{"compound": "CaCl2", "space_group": "#166", "method": "r2SCAN meta-GGA", "magnetization M [Bohr magnetons per atom]": 0.00}
{"compound": "In3Hf4Ta3O20", "space_group": "P-1", "method": "r2SCANh", "calculated smallest direct band-gap energy Eg,dir [eV]": 5.28, "calculated Eg (with SOC) [eV]": 5.18, "E_compound − E_competing phases [meV atom⁻¹]": 21}